compound & system & theory & result \\
\hline
α-cristobalite SiO$_2$(101) with 4.9 single Si-OH groups per nm² & reaction O-MoCl3(OH)* + H2O → O-MoCl2(OH)2* + HCl (co-reactant's ligand exchange; following O-H* + MoCl5 → O-MoCl4* + HCl and then O-MoCl4* + H2O → O-MoCl3(OH)* + HCl; the grafted Mo is bonded to one O of the surface), 1.63 nm² supercell & r2SCAN+rVV10 & product-state bond length of the newly formed Mo–O bond 1.90 angstrom; product-state bond length of the newly formed H–O bond 0.97 angstrom \\
hydroxylated m-ZrO$_2$($\bar{1}$11) with 4.5 bridging OH/nm² & reaction O-H* + Mo(NMe2)4 → O-Mo(NMe2)3* + HNMe2 (Mo(NMe2)4 = tetrakis(dimethylamido)molybdenum), surface cell area 1.33 nm² & r2SCAN+rVV10 & bond distance of the new Mo-O bond in the final state 1.94 angstrom \\